Task: estimate the r2SCAN+U result for Tl2ZnFeF6 (space group Immm).
Answer: energy above the convex hull 0.0 meV/atom, density ρ 7.47 g/cm³ and DFT+SOC formation energy -2.298 eV/atom

Task: estimate the r²SCAN result for Y<sub>2</sub>Ga<sub>3</sub>Si (space group Pmm2, no. 25).
Answer: V<sub>zz</sub> at the Si nucleus -1.51 ×10²¹ V/m² and (V<sub>xx</sub> − V<sub>yy</sub>)/V<sub>zz</sub> at the Si site 0.54

Task: estimate the r²SCAN result for Zr<sub>3</sub>IrAu<sub>2</sub>Al<sub>3</sub> (space group P-62m, no. 189).
Answer: electronic density of states N(E<sub>F</sub>) with SO coupling 0.49 per eV per atom

Q: What does r²SCAN give for LiCe<sub>2</sub>N<sub>3</sub> (space group Immm, no. 71)?
A: The DOS effective mass m<sub>d</sub>* of the conduction band is 18 m0, the CB effective density of states at room temperature is 1.9e+21 cm^-3, the energy offset of the second conduction band from the first is 0.02 eV, the hole mass is 1.0 m0, the density-of-states mass m<sub>d</sub>* for holes is 1.4 m0 and the 300 K effective density of valence-band states N<sub>V</sub> is 4e+19 cm^-3.

Task: estimate the r²SCAN result for LaPaSi<sub>2</sub>O<sub>8</sub> (space group I-4m2, no. 119).
Answer: formation enthalpy -3.46 eV/atom

Q: What does r²SCAN give for Y<sub>2</sub>FeAuC (space group P4/mmm, no. 123)?
A: The intraband plasma frequency is 3.06 eV, the root mean square (RMS) electron velocity on the Fermi surface is 4.35 ×10⁵ m/s, the ρλ is 24.5 ×10⁻¹⁶ Ω m², the smallest principal plasma frequency is 2.97 eV, the highest plasma frequency ω<sub>p</sub> in any direction is 3.23 eV and the ρλ product along the best axis is 24.3 ×10⁻¹⁶ Ω m².

Q: What does r²SCAN give for LaYAg<sub>2</sub> (space group P4/mmm, no. 123)?
A: The bulk modulus is 62.3 GPa.

Task: estimate the r²SCAN result for orthorhombic NbFePd₄ (space group Cmmm).
Answer: bulk modulus 180 GPa